Task: estimate the HSE06 result for Pd on Ga's site in zinc-blende GaAs (F-43m) (charge 0, spin 3/2, about Td symmetry, nucleus: As with 3 Ga at 2.45 Å and 1 Pd at 2.46 Å, 2.46 Å from the atom with the most spin, mean of 4 alike) (remark: the ground state is unsure).
Answer: quadrupole coupling eQVzz/h of ⁷⁵As 19.8 MHz, field-gradient asymmetry η 0.00, net spin on the atom (in its Voronoi cell) 0.288 electrons, net s spin on the atom (in its PAW sphere) 0.012 electrons, net p spin on the atom (in its PAW sphere) 0.142 electrons and net d spin on the atom (in its PAW sphere) 0.003 electrons